DFT results

Compound & Space group & Case & Functional & Remark & Equilibrium activation energy of diffusion by Ti vacancies, from its most stable site (Ti-rich) [eV] & Equilibrium activation energy of diffusion by Ti vacancies, from its most stable site (B-rich) [eV] \\
\hline
TiB2 & P6/mmm & dissolved Hf, rich limits set by the pure elements or spontaneous vacancies, ignoring other compounds & RPBE on r2SCAN geometries & the same calculation in r2SCAN missed its lab check; may not be converged with the cell's size; this route is in doubt & 11.22 & 8.11 \\